First-principles data

According to transition-state theory on PBEsol with r2SCAN+rVV10's prefactor, a single Cu adatom on monolayer MoS2 under 1.5% of biaxial tension (remark: the same calculation in r2SCAN+rVV10 missed its lab check on barriers) has a site-to-site jump frequency per path along the easiest direction at 25 °C of 6.6e+06 s⁻¹, a site-to-site jump frequency per path along the easiest direction at 100 °C of 9.7e+07 s⁻¹, a site-to-site jump frequency per path along the easiest direction at 250 °C of 2.1e+09 s⁻¹ and a site-to-site jump frequency per path along the easiest direction at 400 °C of 1.2e+10 s⁻¹. At the transition-state theory on rev-vdW-DF2 level, Mo/ZrN(100) (single adatom, bare surface) (remark: the same calculation in r2SCAN+rVV10 missed its lab check on barriers; the program warned about an electronic state; the prefactor is assumed, and may be tenfold off) shows a site-to-site jump frequency per path along the easiest direction at 25 °C of 1.8e-09 s⁻¹, a site-to-site jump frequency per path along the easiest direction at 100 °C of 4.8e-05 s⁻¹, a site-to-site jump frequency per path along the easiest direction at 250 °C of 5.8 s⁻¹ and a site-to-site jump frequency per path along the easiest direction at 400 °C of 4100 s⁻¹. According to transition-state theory on PBEsol, the Co monomer on Ru(0001) with a quarter of the first-layer atoms replaced by In (remark: not checked against measurements; the added element's arrangement is assumed) has a site-to-site jump frequency per path along the easiest direction at 25 °C of 2.5e-07 s⁻¹, a site-to-site jump frequency per path along the easiest direction at 100 °C of 0.0018 s⁻¹, a site-to-site jump frequency per path along the easiest direction at 250 °C of 44 s⁻¹ and a site-to-site jump frequency per path along the easiest direction at 400 °C of 12000 s⁻¹. At the transition-state theory on r2SCAN+rVV10 level, the Ru monomer on Mo(110) with a quarter of the first-layer atoms replaced by Ni (remark: not checked against measurements; the program warned about an electronic state; the added element's arrangement is assumed) shows a site-to-site jump frequency per path along the easiest direction at 25 °C of 0.081 s⁻¹, a site-to-site jump frequency per path along the easiest direction at 100 °C of 41 s⁻¹, a site-to-site jump frequency per path along the easiest direction at 250 °C of 49000 s⁻¹ and a site-to-site jump frequency per path along the easiest direction at 400 °C of 2.5e+06 s⁻¹. At the transition-state theory on r2SCAN+rVV10 with PBEsol's prefactor level, the Mo monomer on W(110) with a quarter of the first-layer atoms replaced by Cr (remark: not checked against measurements; the slab's magnetism may be an artefact; the added element's arrangement is assumed) shows a site-to-site jump frequency per path along the easiest direction at 25 °C of 2.4e-08 s⁻¹, a site-to-site jump frequency per path along the easiest direction at 100 °C of 0.00024 s⁻¹, a site-to-site jump frequency per path along the easiest direction at 250 °C of 8.9 s⁻¹ and a site-to-site jump frequency per path along the easiest direction at 400 °C of 3000 s⁻¹. According to transition-state theory on r2SCAN+rVV10, one adsorbed Sn atom on an Ag(111) substrate (remark: this method missed its lab check on barriers; only a scale, as the barrier is under 3 kT) has a site-to-site jump frequency per path along the easiest direction at 25 °C of 1.4e+11 s⁻¹, a site-to-site jump frequency per path along the easiest direction at 100 °C of 2.1e+11 s⁻¹, a site-to-site jump frequency per path along the easiest direction at 250 °C of 3.6e+11 s⁻¹ and a site-to-site jump frequency per path along the easiest direction at 400 °C of 4.7e+11 s⁻¹. At the transition-state theory on r2SCAN+rVV10 with rev-vdW-DF2's prefactor level, a single C adatom on bare TiN(111), ending in Ti (remark: this method missed its lab check on barriers; the program warned about an electronic state; the slab's magnetism may be an artefact) shows a site-to-site jump frequency per path along the easiest direction at 25 °C of 0.00081 s⁻¹, a site-to-site jump frequency per path along the easiest direction at 100 °C of 1.4 s⁻¹, a site-to-site jump frequency per path along the easiest direction at 250 °C of 7100 s⁻¹ and a site-to-site jump frequency per path along the easiest direction at 400 °C of 810000 s⁻¹. At the transition-state theory on RPBE with r2SCAN+rVV10's prefactor level, a single Ti adatom on bare TiC(100) (remark: the same calculation in r2SCAN+rVV10 missed its lab check on barriers) shows a site-to-site jump frequency per path along the easiest direction at 25 °C of 60000 s⁻¹, a site-to-site jump frequency per path along the easiest direction at 100 °C of 2.6e+06 s⁻¹, a site-to-site jump frequency per path along the easiest direction at 250 °C of 1.9e+08 s⁻¹ and a site-to-site jump frequency per path along the easiest direction at 400 °C of 2e+09 s⁻¹. At the transition-state theory on PBEsol level, a single Rh atom adsorbed on a two-monolayer pseudomorphic Rh film on Ir(111) (remark: not checked against measurements; functionals disagree on its spin; the added element's arrangement is assumed) shows a site-to-site jump frequency per path along the easiest direction at 25 °C of 1.2e+08 s⁻¹, a site-to-site jump frequency per path along the easiest direction at 100 °C of 9.1e+08 s⁻¹, a site-to-site jump frequency per path along the easiest direction at 250 °C of 9e+09 s⁻¹ and a site-to-site jump frequency per path along the easiest direction at 400 °C of 3.2e+10 s⁻¹. At the transition-state theory on RPBE level, a single Mo adatom on two layers of pseudomorphic Cu on Co(0001) (remark: not checked against measurements; the added element's arrangement is assumed; only a scale, as the barrier is under 3 kT) shows a site-to-site jump frequency per path along the easiest direction at 25 °C of 8.5e+11 s⁻¹, a site-to-site jump frequency per path along the easiest direction at 100 °C of 9.3e+11 s⁻¹, a site-to-site jump frequency per path along the easiest direction at 250 °C of 1e+12 s⁻¹ and a site-to-site jump frequency per path along the easiest direction at 400 °C of 1.1e+12 s⁻¹. According to transition-state theory on PBEsol with r2SCAN+rVV10's prefactor, a single H adatom on Al(111) (remark: the same calculation in r2SCAN+rVV10 missed its lab check on barriers; only a scale, as the barrier is under 3 kT) has a site-to-site jump frequency per path along the easiest direction at 400 °C of 1.2e+12 s⁻¹. At the transition-state theory on RPBE with r2SCAN+rVV10's prefactor level, a single Zn adatom on a pseudomorphic Zn overlayer one atomic layer thick on Cu(111) (remark: not checked against measurements; the added element's arrangement is assumed; only a scale, as the barrier is under 3 kT) shows a site-to-site jump frequency per path along the easiest direction at 25 °C of 1.1e+12 s⁻¹, a site-to-site jump frequency per path along the easiest direction at 100 °C of 1.1e+12 s⁻¹, a site-to-site jump frequency per path along the easiest direction at 250 °C of 1.1e+12 s⁻¹ and a site-to-site jump frequency per path along the easiest direction at 400 °C of 1.2e+12 s⁻¹. According to transition-state theory on r2SCAN+rVV10, one adsorbed Ru atom on an Au(111) substrate (remark: this method missed its lab check on barriers) has a site-to-site jump frequency per path along the easiest direction at 25 °C of 8.6e+10 s⁻¹. At the transition-state theory on PBEsol level, a single Mo adatom on Rh(111) under 1.5% of biaxial tension (remark: not checked against measurements) shows a site-to-site jump frequency per path along the easiest direction at 25 °C of 43000 s⁻¹, a site-to-site jump frequency per path along the easiest direction at 100 °C of 1.7e+06 s⁻¹, a site-to-site jump frequency per path along the easiest direction at 250 °C of 1.1e+08 s⁻¹ and a site-to-site jump frequency per path along the easiest direction at 400 °C of 1.1e+09 s⁻¹. At the transition-state theory on PBEsol with r2SCAN+rVV10's prefactor level, a single Cu adatom on bare wurtzite ZnO(10-10) (remark: the same calculation in r2SCAN+rVV10 missed its lab check on barriers) shows a site-to-site jump frequency per path along the easiest direction at 25 °C of 7.1e+07 s⁻¹, a site-to-site jump frequency per path along the easiest direction at 100 °C of 6.2e+08 s⁻¹, a site-to-site jump frequency per path along the easiest direction at 250 °C of 7.4e+09 s⁻¹ and a site-to-site jump frequency per path along the easiest direction at 400 °C of 2.9e+10 s⁻¹. According to transition-state theory on r2SCAN+rVV10, the Mo monomer on Ta(110) with a quarter of the first-layer atoms replaced by Ag (remark: not checked against measurements; the added element's arrangement is assumed) has a site-to-site jump frequency per path along the easiest direction at 25 °C of 1.2e-06 s⁻¹, a site-to-site jump frequency per path along the easiest direction at 100 °C of 0.0072 s⁻¹, a site-to-site jump frequency per path along the easiest direction at 250 °C of 140 s⁻¹ and a site-to-site jump frequency per path along the easiest direction at 400 °C of 34000 s⁻¹.